K2AuBr4 (P4/mmm), neutral K vacancy, 28-atom cell
functional: r²SCAN
mean density of states in a window of roughly ±0.4 eV centred on EF: 0.317 states/eV per atom

Rb2LiVCl6 (R-3m)
functional: GGA-PBEsol
mean density of states in a window of roughly ±0.4 eV centred on EF: 0.402 states/eV per atom
near-EF spin polarization: 100 %
largest single-site spin moment (m_max): 1.804 μ_B